Computed values

Calculations on Rh3Cu7 (space group C2/m, No. 12) with DFT (r2SCAN) yield a colour parameter L* of 84, a CIELAB a* of 1, a CIELAB b* of 3 and a C* (CIELAB color) of 3.

With DFT (r2SCAN), we obtain for Pt2Cu5Al (space group Pbam) a colour parameter L* of 83, a CIELAB a* of 1, a CIELAB b* of 6 and a C* (CIELAB color) of 6.

Calculations on Ag2Au4Sn3 (space group C2/m) with DFT (r2SCAN) yield a colour parameter L* of 85, a CIELAB a* of 3, a CIELAB b* of 3 and a C* (CIELAB color) of 4.

With DFT (r2SCAN), we obtain for ScIr4Al3 (space group P4/mmm, No. 123) a colour parameter L* of 73, a CIELAB a* of -4, a CIELAB b* of -3 and a C* (CIELAB color) of 5.

Calculations on CaMg4Sn5 (space group P4/mmm, No. 123) with DFT (r2SCAN) yield a colour parameter L* of 87, a CIELAB a* of 13, a CIELAB b* of 11 and a C* (CIELAB color) of 17.

With DFT (r2SCAN), we obtain for Fe2Si (space group P4/mmm, No. 123) a colour parameter L* of 77, a CIELAB a* of 2, a CIELAB b* of 1 and a C* (CIELAB color) of 2.

With DFT (r2SCAN), we obtain for Li5Si2As4 (space group C2/m, No. 12) a colour parameter L* of 60, a CIELAB a* of -4, a CIELAB b* of -7 and a C* (CIELAB color) of 8.

With DFT (r2SCAN), we obtain for HoPd2Si2 (space group I4/mmm, No. 139) a colour parameter L* of 78, a CIELAB a* of 3, a CIELAB b* of 11 and a C* (CIELAB color) of 12.

With DFT (r2SCAN), we obtain for LaAg7Zn5 (space group Imm2, No. 44) a colour parameter L* of 88, a CIELAB a* of 0.00, a CIELAB b* of 7 and a C* (CIELAB color) of 7.

Calculations on In3Ga3Bi (space group R-3, No. 148) with DFT (r2SCAN) yield a colour parameter L* of 93, a CIELAB a* of 0.00, a CIELAB b* of 0.00 and a C* (CIELAB color) of 0.00.

With DFT (r2SCAN), we obtain for Ni3GaGe3 (space group R-3) a colour parameter L* of 78, a CIELAB a* of -1, a CIELAB b* of 1 and a C* (CIELAB color) of 1.

Calculations on TbB12 (space group Fm-3m) with DFT (r2SCAN) yield a colour parameter L* of 64, a CIELAB a* of -2, a CIELAB b* of -5 and a C* (CIELAB color) of 5.

With DFT (r2SCAN), we obtain for Y4Mg3Ir (space group P4/mmm, No. 123) a colour parameter L* of 75, a CIELAB a* of 3, a CIELAB b* of 1 and a C* (CIELAB color) of 3.

With DFT (r2SCAN), we obtain for NpSi2 (space group I41/amd) a colour parameter L* of 78, a CIELAB a* of 2, a CIELAB b* of 2 and a C* (CIELAB color) of 3.

Calculations on LaPd4Sb (space group Cmmm, No. 65) with DFT (r2SCAN) yield a colour parameter L* of 77, a CIELAB a* of 2, a CIELAB b* of 6 and a C* (CIELAB color) of 7.

With DFT (r2SCAN), we obtain for Mg2Zr2Ir3 (space group R-3m) a colour parameter L* of 75, a CIELAB a* of 3, a CIELAB b* of 9 and a C* (CIELAB color) of 9.

Calculations on YTiGe (space group P4/nmm, No. 129) with DFT (r2SCAN) yield a colour parameter L* of 74, a CIELAB a* of 3, a CIELAB b* of -5 and a C* (CIELAB color) of 5.

With DFT (r2SCAN), we obtain for Nb2Pd8Ga (space group Immm, No. 71) a colour parameter L* of 81, a CIELAB a* of 1, a CIELAB b* of -2 and a C* (CIELAB color) of 3.

With DFT (r2SCAN), we obtain for Ca3Au4Zn4 (space group Immm) a colour parameter L* of 89, a CIELAB a* of -2, a CIELAB b* of 10 and a C* (CIELAB color) of 10.

With DFT (r2SCAN), we obtain for Ti4Rh4Pt5 (space group I4/m, No. 87) a colour parameter L* of 82, a CIELAB a* of 1, a CIELAB b* of -3 and a C* (CIELAB color) of 3.

With r2SCAN+U, we obtain for Sr2NiRuO6 (space group I4/m) a colour parameter L* of 66, a CIELAB a* of -5, a CIELAB b* of -3 and a C* (CIELAB color) of 6.

With DFT (r2SCAN), we obtain for Mg2NbPt9 (space group P4/mmm, No. 123) a colour parameter L* of 85, a CIELAB a* of -1, a CIELAB b* of 3 and a C* (CIELAB color) of 3.

Calculations on Mg3Rh2Ga3 (space group Cmcm, No. 63) with DFT (r2SCAN) yield a colour parameter L* of 77, a CIELAB a* of 2, a CIELAB b* of -1 and a C* (CIELAB color) of 2.

With DFT (r2SCAN), we obtain for Pd2Pt3Cu3 (space group C2/m) a colour parameter L* of 85, a CIELAB a* of 1, a CIELAB b* of 3 and a C* (CIELAB color) of 4.